According to GAM, BaHfPb2O6 [F-43m] has a ΔH_f of -1.83 eV atom⁻¹.

According to LDA, Ti3MoIn2 [Cmmm] (remark: doubtful: it includes the strain energy of another functional's geometry) has a ΔH_f of -0.24 eV atom⁻¹.

According to SevenNet-l3i5 (machine-learned potential), SnCo₂Mg₂ [P4/mbm] has a ΔH_f of -0.02 eV atom⁻¹.

According to PBEsol, Cd₂Ag₃SbO₆ [C2/m] has a ΔH_f of -0.87 eV atom⁻¹.

At the HSE06 level, Cu₃Pd₄Pt [Pmmm] shows a ΔH_f of -0.15 eV atom⁻¹.

According to HSE06, Pt₂Nb₅ [I4/mmm] has a ΔH_f of -0.40 eV atom⁻¹.

According to HSE06, Mg₄SrGe₃ [P4/mmm] has a ΔH_f of -0.43 eV atom⁻¹.

According to HSE06, LuSiNO2 [Imma] (remark: doubtful: it includes the strain energy of another functional's geometry) has a ΔH_f of -2.40 eV atom⁻¹.

At the AM05 level, Pd2AgCu2In [P-6m2] (remark: doubtful: it includes the strain energy of another functional's geometry) shows a ΔH_f of -0.13 eV atom⁻¹.

At the PBEsol level, Pd₂Ni₂Pt₄Zn [Imm2] shows a ΔH_f of -0.15 eV atom⁻¹.

At the PBEsol level, YCa₂O₃ [P3̄m1] shows a ΔH_f of -3.01 eV atom⁻¹.

According to r2SCAN, Ca2TaTiO6 [R3] has a ΔH_f of -3.34 eV atom⁻¹.

At the PET-OMAD-S (machine-learned potential) level, BaSBr [Immm] shows a ΔH_f of -1.90 eV atom⁻¹.

According to optPBE-vdW, VPt4Se8Te2 [P3m1] has a ΔH_f of -0.37 eV atom⁻¹.

According to PBEsol, NbAl₃O₇ [Pnma] has a ΔH_f of -2.69 eV atom⁻¹.

According to MS2, Cu₂Y₂Te [P6̄m2] (remark: doubtful: it includes the strain energy of another functional's geometry) has a ΔH_f of -0.73 eV atom⁻¹.